DFT results

Ta2Sn3Te10 [P-3m1] (+3% biaxial strain in the (0001) plane) was studied in r2SCAN+rVV10, where its density of states within about 0.4 eV of the Fermi level equals 0.509 states/eV per atom.
ordered ZrS1.25Te0.75 [Pm] (in the unit cell of Pt4S5Te3) was studied in vdW-DF-C09 (remark: doubtful: a control may not isolate what it is meant to, or may not be quite as described), where its density of states within about 0.4 eV of the Fermi level equals 0.258 states/eV per atom.
Within vdW-DF, ZrTiTa2Hf4Ge4 [Pmm2] is found to have a density of states within about 0.4 eV of the Fermi level of 0.702 states/eV per atom.
TaRuP [Pnma] was studied in LAK, where its density of states within about 0.4 eV of the Fermi level equals 0.278 states/eV per atom.
Within PBEsol, FeNi2B [Pnma] (+1% (001) biaxial strain) is found to have a density of states within about 0.4 eV of the Fermi level of 0.792 states/eV per atom, a spin polarisation near the Fermi level of -48.76 %, a largest spin moment on one atom of 2.302 μB, an energy relative to the unstrained cell of 2.043 meV/atom and a mean in-plane stress, positive in tension of 3.596 GPa.
Within rVV10, VSn4Se10 [P-3m1] is found to have a density of states within about 0.4 eV of the Fermi level of 0.332 states/eV per atom, a spin polarisation near the Fermi level of 53.07 % and a largest spin moment on one atom of 1.552 μB.
Within AM05, NiPd7Al8 [Cm] is found to have a density of states within about 0.4 eV of the Fermi level of 0.426 states/eV per atom.
Ta2VFe3 [P63/mmc] was studied in PBEsol, where its density of states within about 0.4 eV of the Fermi level equals 1.312 states/eV per atom, its spin polarisation near the Fermi level equals -11.62 % and its largest spin moment on one atom equals 0.901 μB.
Within HSE06, MnGa2Al6 [P-62m] (P-62m site ordering, fraction of unlike pairs = 67%) (remark: not the ground state; doubtful) is found to have a density of states within about 0.4 eV of the Fermi level of 0.251 states/eV per atom.
Ni6PtPd [Cm] was studied in PBEsol, where its density of states within about 0.4 eV of the Fermi level equals 1.490 states/eV per atom, its spin polarisation near the Fermi level equals -57.05 % and its largest spin moment on one atom equals 0.718 μB.
CaCoNiSi2 [I-4] was studied in PBEsol, where its density of states within about 0.4 eV of the Fermi level equals 0.599 states/eV per atom, its spin polarisation near the Fermi level equals 0.36 %, its largest spin moment on one atom equals 0.260 μB and its energy relative to the I-4m2 order equals -9.182 meV/atom.
Within vdW-DF2, Ag3Rh3Ir6Al4 [Cm] (at 4 gigapascals) is found to have a density of states within about 0.4 eV of the Fermi level of 0.843 states/eV per atom.